Q: What does r2SCAN give for polar orthorhombic (Pca21) HfO2 with Ba on 3.12% of the cation sites and compensating vacancies on 1.56% of the O sites ((111) film at +2% biaxial strain, one quasi-random Hf31BaO63 cell, single domain, axis 1 the long one and 3 along the polarization as counted from fluorite) (remark: not checked against measurements)?
A: The piezoelectric stress coefficient e33 is -1.67 C m⁻², the piezoelectric stress coefficient e31 is -3.41 C m⁻², the piezoelectric stress coefficient e32 is -2.02 C m⁻², the piezoelectric stress coefficient e15 is -0.65 C m⁻² and the piezoelectric stress coefficient e24 is 0.38 C m⁻².

Task: estimate the HSE06 result for wurtzite AlN with In on 8.33% of the cation sites and La on 8.33% of the cation sites (stress-free, one quasi-random Al40In4La4N48 cell, single domain) (remark: not checked against measurements).
Answer: piezoelectric stress coefficient e33 1.44 C m⁻², piezoelectric stress coefficient e31 -0.58 C m⁻², piezoelectric stress coefficient e15 -0.46 C m⁻² and piezoelectric modulus e31,f of a laterally clamped film -1.05 C m⁻²

Q: What does LDA give for La- and Nb-codoped o-ZrO₂ (Pca2₁), La at 6.25% and Nb at 6.25% of the cation sublattice ((001) film, +2% biaxial strain, Zr₂₈La₂Nb₂O₆₄ SQS cell, single domain, axis 1 = long axis, axis 3 ∥ P (fluorite reference)) (remark: not checked against measurements)?
A: The piezoelectric stress coefficient e33 is -2.57 C m⁻², the piezoelectric stress coefficient e31 is -2.68 C m⁻², the piezoelectric stress coefficient e32 is -2.07 C m⁻², the piezoelectric stress coefficient e15 is -0.49 C m⁻² and the piezoelectric stress coefficient e24 is 0.67 C m⁻².

Task: estimate the PBEsol result for beryllium-doped wurtzite ZnO (8.33% of cation sites) ((0001) film, -2% epitaxial strain, one Zn₄₄Be₄O₄₈ SQS supercell, single-domain state) (remark: not checked against measurements).
Answer: piezoelectric stress coefficient e33 0.98 C m⁻², piezoelectric stress coefficient e31 -0.79 C m⁻², piezoelectric stress coefficient e15 -0.57 C m⁻² and piezoelectric modulus e31,f of a laterally clamped film -1.23 C m⁻²